the gas-phase dissociative ionization e⁻ + InEt → In + C2H5⁺ + 2 e⁻ / PBE0-D3(BJ)//ωB97X-D3(BJ) (remark: not checked against measurements) / E<sub>th</sub> (thermochemical, 0 K): 10.02 eV
a-In–Ga–Zn–O with cation ratio In:Ga:Zn = 3:1:1, O atom (bonded to 2 In, 1 Ga and 1 Zn; 3.13 Å from the defect) at an O vacancy holding one H (charge +1; as H on metal; the missing O was bonded to 2 In and 1 Zn; nearest metals In at 1.8 Å, Zn at 1.9 Å, In at 2.1 Å, In at 3.3 Å and Zn at 3.4 Å) / r2SCAN meta-GGA (remark: not checked against measurements; a learned potential made the glass; includes a lasting rearrangement of the glass; without the cell's charged background, about 0.2 eV higher per unit of positive charge; with the core hole its sign may differ) / initial-state oxygen 1s core-electron binding energy minus its mean value in the film without defects: -0.21 eV / ΔE<sub>B</sub>(O 1s, initial state) with respect to the same site in the defect-free cell: -0.09 eV
InGaZnO4 in P2/m, Ir on Ga's site, Ga and Zn ordered in rows, charge +1, spin 1/2, about Cs symmetry, nucleus: O with 1 Ga at 1.89 Å, 1 Ir at 1.94 Å and 1 Zn at 2.06 Å, 1.94 Å from the atom with the most spin, mean of 2 alike / PBEsol on HSE06 geometries / isotropic part of the ¹⁷O hyperfine tensor: -40.6 MHz / ¹⁷O anisotropic hfi parameter (A∥ − a)/2: -13.6 MHz / ¹⁷O quadrupole coupling constant: 7.67 MHz / atomic spin population (Voronoi partitioning): 0.088 electrons
molybdenum disilicide in I4/mmm, suspended (110)-oriented film, 1.13 nm in thickness,, 5-atomic-layer slab, ordered O adsorption on the top side at a coverage of 5.6 × 10¹⁴ atoms/cm², conduction along [1-10] at 300 K / PBEsol on rescaled r2SCAN geometries (remark: not checked against measurements) / ballistic Landauer conductance per width: 4.51 G₀/nm / area-normalized ballistic conductance: 0.309 ×10¹⁵ S/m² / per-area ballistic conductance ratio (G/A)/(G/A)_bulk: 2.54 / conductivity normalised by its bulk value at the same constant τ: 1.55 / ballistic conductance ratio G/G<sub>clean</sub> (same crystallographic direction): 0.760
the gas-phase reaction ZrCp2Br2 → ZrCp2Br + Br / PBE0-D3(BJ) / d(Zr-Br) to the leaving ligand in the reactant: 2.581 Å / total Mayer-Wiberg bond order to the leaving ligand: 0.87 / reciprocal of the compliance constant of the bond that breaks: 140 N/m / total Bader charge of the departing ligand in the reactant complex: -0.64 e / electronic dissociation energy with fragments kept at their geometries in the reactant: 414 kJ/mol
NbReSi in Ima2, geometry optimized at the r²SCAN level, axis convention c < a < b / r2SCAN meta-GGA / G/A (ballistic) across (001): 0.166 ×10¹⁵ S/m² / G/A (ballistic) across (100): 0.209 ×10¹⁵ S/m² / G/A (ballistic) across (010): 0.197 ×10¹⁵ S/m² / G/A (ballistic) across (110): 0.210 ×10¹⁵ S/m² / G/A (ballistic) across (101): 0.204 ×10¹⁵ S/m² / G/A (ballistic) across (011): 0.180 ×10¹⁵ S/m²
Si<sub>0.5</sub>Ge<sub>0.5</sub>(001)-(2×1) with H background coverage around the reaction site, fully strained to Si (−2.0%), reaction SiH2Cl2(g) → SiH2Cl* + Cl* (dissociative adsorption) at the two atoms of one dimer (bare Ge and bare Ge), 2.36 nm² surface cell / transition-state theory on r2SCAN+rVV10 (remark: this method missed its lab check on barriers; one random arrangement of the alloy) / log₁₀ of the first-order rate constant for reaction from the adsorbed state, in s⁻¹, at 800 °C: 10.1 / log₁₀ of the first-order rate constant for reaction from the adsorbed state, in s⁻¹, at 1000 °C: 10.4
SiO2 on Si(111), model's only O atom bonded to one H and one Si in the amorphous SiO2 in a stack / PBEsol on HSE06 geometries (remark: atoms' shifts narrowly missed their lab check; one small model of the interface) / O 1s ΔBE (initial state) vs. the a-SiO<sub>2</sub> interior average: 0.03 eV